Task: estimate the LAK on r2SCAN geometries result for an In atom (bonded to 5 O; 3.99 Å from the defect) at an O vacancy (charge +2; the missing O was bonded to 2 Ga and 1 Zn; nearest metals Zn at 2.3 Å, Ga at 2.5 Å, Ga at 2.7 Å, In at 3.3 Å and Ga at 3.8 Å) in reduced-density amorphous InGaZnO4 (ρ = 5.24 g cm⁻³) (remark: such values missed their lab check, which had only other elements; a learned potential made the glass; includes a lasting rearrangement of the glass; the sign means little, as η is near 1).
Answer: C_Q(¹¹⁵In) -261 MHz